First-principles data

Crystal & System & Theory & Remark & ΔH$_{rxn}$(298 K) [eV] \\
\hline
the reaction Ru(PhEt)(chd)(g) → Ru(s) + PhEt(g) + chd(g) & PhEt: ethylbenzene, chd: 1,3-cyclohexadiene & CCSD(T) with measured sublimation enthalpies & - & -0.52 \\
the reaction RhH(PF3)4(g) + 1/2 O3(g) → Rh(s) + 4 PF3(g) + 1/2 O2(g) + 1/2 H2O(g) & - & CCSD(T) with measured sublimation enthalpies & - & -0.15 \\
the reaction MoI4(g) + 10/3 SiH3N(CH3)2(g) → MoSi2(s) + 4/3 SiI3N(CH3)2(g) + 2 CH3NCH2(g) + 6 H2(g) & - & ωB97M(2) with measured sublimation enthalpies and rev-vdW-DF2's formation energy of the solid & the same calculation in ωB97M-V missed its lab check & -1.62 \\
reaction Ru(tmm)(CO)3(g) + 6 AlH3(N(CH3)3)(g) → RuAl6(s) + 6 N(CH3)3(g) + 4/3 CH3CHCH2(g) + 3 CO(g) + 8 H2(g) & tmm: trimethylenemethane & ωB97M-V with measured sublimation enthalpies and rev-vdW-DF2's formation energy of the solid & this method missed its lab check & -0.83 \\
reaction Cu(hfac)(vtms)(g) + 5/2 H2(g) + 4 O2(g) → Cu(s) + vtms(g) + 5 CO2(g) + 6 HF(g) & hfac: hexafluoroacetylacetonate, vtms: vinyltrimethylsilane, SiC5H12 & ωB97M(2) with measured sublimation enthalpies & the same calculation in ωB97M-V missed its lab check & -20.01 \\
reaction MoCp2Cl2(g) + 2 CH3CH(CH3)OH(g) → Mo(s) + 2 CpH(g) + 2 CH3C(CH3)O(g) + 2 HCl(g) & - & ωB97M(2) with measured sublimation enthalpies & the same calculation in ωB97M-V missed its lab check & 2.43 \\
the reaction 2 Ru(Me-amd)2(CO)2(g) + 3 SiH4(g) → Ru2Si3(s) + 4 CH3NCCH2(g) + 2 C2H4(g) + 4 CO(g) + 4 H2(g) + 4 NH3(g) & Me-amd: N,N'-dimethylacetamidinate & ωB97M(2) with measured sublimation enthalpies and rev-vdW-DF2's formation energy of the solid & the same calculation in ωB97M-V missed its lab check & 5.05 \\
the reaction 5 ScCp3(g) + 3 SiCl4(g) + 27/2 H2(g) → Sc5Si3(s) + 15 CpH(g) + 12 HCl(g) & - & CCSD(T) with measured sublimation enthalpies and rev-vdW-DF2's formation energy of the solid & - & 20.48 \\
the reaction IrF6(g) + Zn(C2H5)2(g) → Ir(s) + Zn(g) + 2 C2H2(g) + 6 HF(g) & - & ωB97M-V with measured sublimation enthalpies & this method missed its lab check & -1.60 \\
reaction 2 Co(CO)3(NO)(g) + SiHCl3(g) + 3 H2(g) → Co2Si(s) + 6 CO(g) + N2(g) + 3 HCl(g) + 2 H2O(g) & - & ωB97M-V with measured sublimation enthalpies and rev-vdW-DF2's formation energy of the solid & this method missed its lab check & -4.94 \\
reaction 2 Ni(iPr-amd)2(g) + 3/2 SiH3Cl(g) → Ni2Si(s) + 4 CH3CH(CH3)NC(CH3)NC(CH3)CH3(g) + 1/2 SiHCl3(g) + 4 H2(g) & iPr-amd: N,N'-diisopropylacetamidinate & ωB97M-V with measured sublimation enthalpies and rev-vdW-DF2's formation energy of the solid & this method missed its lab check & -0.70 \\
reaction WOCl4(g) + 3 SiH(CH3)3(g) → W(s) + 5/2 SiCl(CH3)3(g) + 1/2 SiCl3CH3(g) + CO(g) + 3 H2(g) & - & ωB97M-V with measured sublimation enthalpies & this method missed its lab check & -1.80 \\
reaction Ni(CH2CHCH2)Cp(g) + AlI3(g) → NiAl(s) + CpH(g) + 1/2 CH2CHCHCH2(g) + 1/2 C2H2(g) + 3/2 I2(g) & - & ωB97M-V with measured sublimation enthalpies and rev-vdW-DF2's formation energy of the solid & this method missed its lab check & 1.86 \\
reaction 1/2 [ScI3]2(g) + 5/2 SiH3CH3(g) → ScSi(s) + 3/2 SiI2(g) + 5/2 H2(g) + 5/2 CH4(g) & - & ωB97M-V with measured sublimation enthalpies and rev-vdW-DF2's formation energy of the solid & this method missed its lab check & 2.52 \\
reaction Ni(Me-amd)2(g) → Ni(s) + 1/2 C2H4(g) + 4 HCN(g) + 3 CH4(g) & Me-amd: N,N'-dimethylacetamidinate & ωB97M(2) with measured sublimation enthalpies & the same calculation in ωB97M-V missed its lab check & 2.64 \\
the reaction W(C6H6)2(g) + 2/3 Si3H8(g) → WSi2(s) + 2 C6H6(g) + 8/3 H2(g) & - & CCSD(T) with measured sublimation enthalpies and rev-vdW-DF2's formation energy of the solid & - & -3.94 \\
reaction 2 Ni(PF3)4(g) + 27 [Al(CH3)2Cl]2(g) + 57/2 H2(g) → Ni2Al3(s) + 24 Al(CH3)2F(g) + 27 Al(CH3)Cl2(g) + 33 CH4(g) + 8 PH3(g) & - & CCSD(T) with measured sublimation enthalpies and rev-vdW-DF2's formation energy of the solid & - & -3.02 \\
the reaction Co(CO)3(NO)(g) + Si2Cl6(g) + 4 H2(g) → CoSi2(s) + 3 CO(g) + 1/2 N2(g) + 6 HCl(g) + H2O(g) & - & ωB97M-V with measured sublimation enthalpies and rev-vdW-DF2's formation energy of the solid & this method missed its lab check & 0.04 \\
reaction Pt(MeCp)(CH3)3(g) + 3/4 HCHO(g) → Pt(s) + cyclo[C(CH2)CHCHCHCH](g) + 3/2 C2H2(g) + 3/4 CO(g) + 17/4 H2(g) & - & ωB97M-V with measured sublimation enthalpies & this method missed its lab check & 3.77 \\
the reaction Cu(hfac)(cod)(g) + 3/2 [AlCl3]2(g) + 7/2 H2(g) → CuAl2(s) + Al(hfac)Cl2(g) + cod(g) + 7 HCl(g) & cod: 1,5-cyclooctadiene, hfac: hexafluoroacetylacetonate & ωB97M(2) with measured sublimation enthalpies and rev-vdW-DF2's formation energy of the solid & the same calculation in ωB97M-V missed its lab check & 7.08 \\
overall reaction TiBr$_4$ (g) + 2SiHCl$_3$ (g) + 4H$_2$ (g) → TiSi$_2$ (s) + 4HBr (g) + 6HCl (g) & - & ωB97M-V with measured sublimation enthalpies and rev-vdW-DF2's formation energy of the solid & this method missed its lab check & 6.50 \\
reaction Ti(N(CH3)2)3Cp(g) + 11 AlH(CH3)2(g) → TiAl(s) + 10 Al(CH3)3(g) + 3 HCN(g) + 7/2 H2(g) & - & CCSD(T) with measured sublimation enthalpies and rev-vdW-DF2's formation energy of the solid & - & -1.48 \\
the reaction 3 MoF5(g) + 6 SiH3CH3(g) → Mo3Si(s) + 5 SiF3CH3(g) + 9 H2(g) + CH3(g) & - & ωB97M(2) with measured sublimation enthalpies and rev-vdW-DF2's formation energy of the solid & the same calculation in ωB97M-V missed its lab check & -21.81 \\
the reaction Ni(iPr-amd)2(g) + 2 SiH3N(CH3)2(g) → NiSi2(s) + 7 C2H4(g) + 6 HCN(g) + 9 H2(g) & iPr-amd: N,N'-diisopropylacetamidinate & ωB97M-V with measured sublimation enthalpies and rev-vdW-DF2's formation energy of the solid & this method missed its lab check & 13.48 \\
the reaction TaH3Cp2(g) + 4 SiH3Cl(g) → TaSi2(s) + 2 CpH(g) + 2 SiH2Cl2(g) + 9/2 H2(g) & - & ωB97M(2) with measured sublimation enthalpies and rev-vdW-DF2's formation energy of the solid & the same calculation in ωB97M-V missed its lab check & -0.19 \\
reaction 3 [AlCl3]2(g) + 1/2 [ScI3]2(g) + 6 H2(g) → Al3Sc(s) + 3 AlCl2I(g) + 12 HCl(g) & - & CCSD(T) with measured sublimation enthalpies and rev-vdW-DF2's formation energy of the solid & - & 16.83 \\
reaction 5 Al(CH3CH(CH2)CH3)3(g) + Ti(N(CH3)2)2Cl2(g) → Al3Ti(s) + 2 AlCl(g) + 15 CH3C(CH2)CH3(g) + 2 CH3NCH2(g) + 17/2 H2(g) & - & CCSD(T) with measured sublimation enthalpies and rev-vdW-DF2's formation energy of the solid & - & 14.36 \\